First-principles data

We ran r2SCAN molecular dynamics on the nitrogen recoil atom in boron nitride (hexagonal BN structure, atom with 3 B neighbours, 192 atoms at 0 K, lattice from r2SCAN+rVV10, recoil direction [1 -0.55 -0.45 -0.43] (45° from a bond), passing 0.6 Å from the N atom 5.0 Å along the path) (remark: not checked against measurements) and found that its excess energy of the relaxed damaged cell over the undamaged cell following a recoil of 24.8 eV is 9.34 eV.

When the carbon recoil atom in silicon carbide [P6₃mc] (4H, [0.01 0.04 -0.05 1] PKA from one of the symmetry-inequivalent sites, CN = 4 (Si), 192-atom box, 0 K, E_PKA = 67.5 eV, 69° off a NN direction, impact parameter b = 0.1 Å for Si at 3.1 Å downrange, single run) is calculated with RPBE on r2SCAN geometries (remark: not checked against measurements), the stored energy E_stored of the displacement damage after structural relaxation is 5.46 eV.